Simulation summary

We ran r²SCAN+rVV10 on m-phase HfO₂ (P21/c) with a cerium content of 6.25% of all cations (clamped to the polar phase's (001) plane at +1% biaxial strain, in its own lowest orientation, one quasi-random Hf30Ce2O64 cell) and found that its effective number of nearest neighbors of Ce is 6.7, its d_mean(Ce), bond length is 2.255 Å, its effective number of nearest neighbors of Hf is 6.8, its d_mean(Hf), bond length is 2.137 Å, its effective number of nearest neighbors of O is 3.4 and its d_mean(O), bond length is 2.143 Å.
When polar orthorhombic (Pca21) ZrO₂ with Ce on 6.25% of the cation sites ((001) film at -1% biaxial strain, one quasi-random Zr30Ce2O64 cell) is calculated with r²SCAN+rVV10, the effective number of nearest neighbors of Ce is 6.7, the d_mean(Ce), bond length is 2.257 Å, the effective number of nearest neighbors of Zr is 6.8, the d_mean(Zr), bond length is 2.141 Å, the effective number of nearest neighbors of O is 3.4 and the d_mean(O), bond length is 2.145 Å.
We ran r²SCAN+rVV10 on polar orthorhombic (Pca21) Hf₀.₅Zr₀.₅O₂ with Ce on 6.25% of the cation sites (clamped to the polar phase's (111) plane at 0% biaxial strain, in its own lowest orientation, one quasi-random Hf15Zr15Ce2O64 cell) and found that its effective number of nearest neighbors of Ce is 6.7, its d_mean(Ce), bond length is 2.264 Å, its effective number of nearest neighbors of Hf is 6.8, its d_mean(Hf), bond length is 2.136 Å, its effective number of nearest neighbors of Zr is 6.7 and its d_mean(Zr), bond length is 2.148 Å.
When tetragonal (P42/nmc) ZrO₂ with Ce on 12.5% of the cation sites, the dopants occupying adjacent cation planes in turn, normal to the c axis of the polar phase (stress-free, Zr28Ce4O64 cell) is calculated with r²SCAN+rVV10, the effective number of nearest neighbors of Ce is 7.8, the d_mean(Ce), bond length is 2.305 Å, the effective number of nearest neighbors of Zr is 6.6, the d_mean(Zr), bond length is 2.157 Å, the effective number of nearest neighbors of O is 3.4 and the d_mean(O), bond length is 2.175 Å.